DD-RSH-CAM predicts that an Ag monovacancy in InZnAgSe3 [Cm] has a (+/0) charge transition level above the VBM of 0.08 eV, a (+/0) charge transition level below the CBM of 1.27 eV, a (0/-) charge transition level above the VBM of 0.09 eV and a (0/-) charge transition level below the CBM of 1.25 eV. PBE0 predicts that Ge on Y's site next to Hf on Y's site in cubic Y2O3 [Ia-3] has a (2+/0) charge transition level above the VBM of 3.70 eV, a (0/-) charge transition level above the VBM of 5.18 eV and a (-/2-) charge transition level above the VBM of 5.48 eV. DD-RSH-CAM gives an O monovacancy in VMgBiO5 [P2_1/c] (Wyck. 4e, frac. coords [0.24, 0.03, 0.98]) (remark: further charges may be stable) a (2+/0) charge transition level above the VBM of 3.34 eV and a (2+/0) charge transition level below the CBM of 2.30 eV. r2SCAN with HSE06 band edges predicts that a H interstitial in RuTaAs [F-43m] has a (+/-) charge transition level above the VBM of 1.22 eV and a (+/-) charge transition level below the CBM of 0.11 eV. HSE06 predicts that H vacancy in C6H4Ag2N2O5 [P21/c] (site 4e at 0.16 0.51 0.37) has a (0/-) charge transition level above the VBM of 1.36 eV and a (0/-) charge transition level below the CBM of 1.53 eV. HSE06 gives the N self-interstitial in WMg3N4 [Pmn2_1] a (2+/+) charge transition level above the VBM of 0.38 eV, a (2+/+) charge transition level below the CBM of 4.45 eV, a (+/0) charge transition level above the VBM of 1.36 eV, a (+/0) charge transition level below the CBM of 3.47 eV, a (0/-) charge transition level above the VBM of 2.91 eV and a (0/-) charge transition level below the CBM of 1.92 eV. r2SCAN with HSE06 band edges predicts that a Cu-on-Be antisite in BeCu2SiSe4 [I-42m] has a (0/-) charge transition level above the VBM of 0.13 eV and a (0/-) charge transition level below the CBM of 1.57 eV. r2SCAN+rVV10 with HSE06 band edges predicts that a N-on-Se substitution in Ga3Cu3Te4Se2 [C2] (Wyckoff 4c, x = 0.16, y = 0.75, z = 0.66) has a (0/-) charge transition level above the VBM of 0.03 eV and a (0/-) charge transition level below the CBM of 1.28 eV. DD-RSH-CAM gives a Te monovacancy in rhombohedral arsenic telluride (Wyckoff 6c, x = 0, y = 0, z = 0.22) (remark: further charges may be stable) a (2+/0) charge transition level above the VBM of 0.28 eV and a (2+/0) charge transition level below the CBM of 0.08 eV. r2SCAN with HSE06 band edges predicts that a N-on-O substitution in Bi14O36Se5 [C2] (Wyckoff 4c, x = 0.19, y = 0.76, z = 0.95) has a (+/0) charge transition level above the VBM of 1.13 eV, a (+/0) charge transition level below the CBM of 2.73 eV, a (0/-) charge transition level above the VBM of 1.23 eV and a (0/-) charge transition level below the CBM of 2.62 eV. HSE06 gives interstitial Ta in beta-Si3N4 [P63/m] a (0/-) charge transition level above the VBM of 5.23 eV and a (0/-) charge transition level below the CBM of 0.54 eV. r²SCAN predicts that the complex formed by substitutional Si and substitutional N in diamond-cubic germanium has a (+/0) charge transition level above the VBM of -0.12 eV and a (0/-) charge transition level above the VBM of 0.14 eV.